{"formula": "one Cu atom adsorbed on the Ag(111) slab with an applied equibiaxial tensile strain of 1.5%", "xc": "transition-state theory on r2SCAN+rVV10", "remark": "not checked against measurements; only a scale, as the barrier is under 3 kT", "rate per path of hopping in the easiest direction (100 °C) [s⁻¹]": 1.5e+11, "rate per path of hopping in the easiest direction (250 °C) [s⁻¹]": 3.2e+11, "rate per path of hopping in the easiest direction (400 °C) [s⁻¹]": 4.9e+11}
{"formula": "single In atom adsorbed on Au(100)", "xc": "transition-state theory on RPBE with r2SCAN+rVV10's prefactor", "remark": "the same calculation in r2SCAN+rVV10 missed its lab check on barriers", "rate per path of hopping in the easiest direction (25 °C) [s⁻¹]": 5.7e+07, "rate per path of hopping in the easiest direction (100 °C) [s⁻¹]": 4.9e+08, "rate per path of hopping in the easiest direction (250 °C) [s⁻¹]": 5.8e+09, "rate per path of hopping in the easiest direction (400 °C) [s⁻¹]": 2.3e+10}
{"formula": "single Cu atom adsorbed on Pt(100)", "xc": "transition-state theory on PBEsol with r2SCAN+rVV10's prefactor", "remark": "the same calculation in r2SCAN+rVV10 missed its lab check on barriers", "rate per path of hopping in the easiest direction (25 °C) [s⁻¹]": 0.015, "rate per path of hopping in the easiest direction (100 °C) [s⁻¹]": 12, "rate per path of hopping in the easiest direction (250 °C) [s⁻¹]": 24000, "rate per path of hopping in the easiest direction (400 °C) [s⁻¹]": 1.6e+06}
{"formula": "single Sn adatom on unpassivated Ti-terminated TiN(111)", "xc": "transition-state theory on r2SCAN+rVV10 with rev-vdW-DF2's prefactor", "remark": "this method missed its lab check on barriers; the program warned about an electronic state; the slab's magnetism may be an artefact; only a scale, as the barrier is under 3 kT", "rate per path of hopping in the easiest direction (250 °C) [s⁻¹]": 1e+11, "rate per path of hopping in the easiest direction (400 °C) [s⁻¹]": 1.9e+11}